Computed values

crystal & symmetry & system & theory & remark & ionization potential (IP) [eV] \\
\hline
YBi$_{2}$SbS$_{6}$ & Cm, No. 8 & 2D sheet, 1 layer & HSE06@PBE & doubtful & 6.26 \\
In3GaTe2Se2 & C2 & (100) surface, 4.1 Å film & DFT (r2SCAN) & - & 5.51 \\
hafnium(IV) oxide (HfO$_{2}$) & - & (100) slab, about 9 Å thick, with Zr for the outermost Hf & hybrid DFT (HSE06) & - & 5.96 \\
ScAlN$_{2}$ (010) surface & Pmmn, No. 59 & 4.4 Å film & hybrid DFT (HSE06) & - & 4.49 \\
In$_{2}$TeS (100) surface & Pmn2$_{1}$, No. 31 & 4.2 Å film & hybrid DFT (HSE06) & - & 5.68 \\
Ge$_{5}$Si (010) surface & Imm2, No. 44 & 18.2 Å film, hydrogen-capped & DFT (r2SCAN) & - & 4.41 \\
GST-124 (GeSb$_{2}$Te$_{4}$) & R3m, No. 160 & 2D sheet, 1 layer & rev-vdW-DF2 & doubtful & 5.32 \\
KNaTe (001) surface & Pnma, No. 62 & 9.4 Å film & DFT-PBE & - & 3.48 \\
InGaS$_{2}$ & R3m, No. 160 & 2D sheet, 2 layers & PBE+D3(BJ) & doubtful & 6.34 \\
matlockite-type PbFBr (100) surface & - & 10.4 Å film & HSE06@PBE & - & 6.76 \\
Bi2Se3 & Pnma & (001) surface, 11.4 Å film & DFT-PBE & - & 5.65 \\
MgTe & - & (11-20) film, about 9 Å thick, with S for the outermost Te & PW91 & - & 5.98 \\